DFT results

DFT-r2SCAN run on Hf₂Cu₂O₅ [P1̄] finished: theoretical direct gap Eg^dir = 0.80 eV
r²SCAN+U run on VCrAgO₄ [Pmma] finished: theoretical direct gap Eg^dir = 1.20 eV